DFT results

Crystal & Symmetry & System & Functional & Result \\
\hline
In2O3 & #206 & bixbyite structure, shear on (011) along [100], other stress components relaxed & RPBE & shear stress (true) at 20.3% applied shear strain 8.64 GPa; shear stress (true) at 21% applied shear strain 8.65 GPa; shear stress (true) at 21.9% applied shear strain 8.53 GPa; shear stress (true) at 22.8% applied shear strain 8.29 GPa; shear stress (true) at 24.5% applied shear strain 7.93 GPa \\
HfSi2 & #63 & C49 structure with c < a < b, shearing of (010) planes toward [001], other stresses fully relaxed & PBEsol & shear stress (true) at 1.4% applied shear strain 1.61 GPa; shear stress (true) at 3.5% applied shear strain 3.99 GPa; shear stress (true) at 7% applied shear strain 7.87 GPa; shear stress (true) at 10.5% applied shear strain 11.3 GPa; shear stress (true) at 14% applied shear strain 13.8 GPa; shear stress (true) at 17.5% applied shear strain 15.2 GPa \\